First-principles data

Task: estimate the r²SCAN result for monoclinic Cu1 F5 Sc1 (space group C2/c).
Answer: mean electron mass 35.00 electron masses

Q: What does r2SCAN+rVV10 give for orthorhombic Mn1 Rb1 Te3 Y1 (space group Cmcm)?
A: The mean electron mass is 2.00 electron masses.

Task: estimate the r²SCAN result for trigonal As2 Hg1 O6 (space group P-31m).
Answer: mean electron mass 0.23 electron masses

Task: estimate the r2SCAN+U+rVV10 result for monoclinic Cl4 Co1 K1 Li1 (space group P21/m).
Answer: mean electron mass 35.00 electron masses

Task: estimate the r²SCAN result for trigonal Al1 O6 Pa1 Ti1 (space group P-31c).
Answer: mean electron mass 7.20 electron masses

Task: estimate the r2SCAN+rVV10 result for monoclinic C10H18Al2N2O12 (space group C2).
Answer: mean electron mass 5.10 electron masses

Task: estimate the r2SCAN+rVV10 result for rhombohedral rubidium dichloroiodide (RbICl2) (space group R-3m).
Answer: mean electron mass 1.20 electron masses

Task: estimate the r²SCAN result for tetragonal Al1 Cu1 Mg30 O32 (space group P4/mmm).
Answer: mean electron mass 0.38 electron masses

Q: What does r2SCAN+rVV10 give for PmPuBr5 (space group P21/m)?
A: The mean electron mass is 2.20 electron masses.

Q: What does r2SCAN+rVV10 give for RbK3In2Cl6 (space group C2/m)?
A: The mean electron mass is 0.89 electron masses.

Q: What does r²SCAN give for TbErAg2Se4 (space group Cmm2)?
A: The mean electron mass is 0.45 electron masses.

Task: estimate the r²SCAN result for triclinic Co1 Np1 Pa1 S4 (space group P-1).
Answer: mean electron mass 4.80 electron masses

Q: What does r²SCAN give for MnGa2SeS3 (space group P1)?
A: The mean electron mass is 2.40 electron masses.

Q: What does r²SCAN give for monoclinic O4 Pu1 Rb2 Sr1 (space group P2/m)?
A: The mean electron mass is 4.10 electron masses.

Q: What does r²SCAN give for tetragonal F2 Se1 Sr2 (space group I4/mmm)?
A: The mean electron mass is 0.68 electron masses.

Q: What does r2SCAN+rVV10 give for monoclinic C9H16O3 (space group P21)?
A: The mean electron mass is 4.00 electron masses.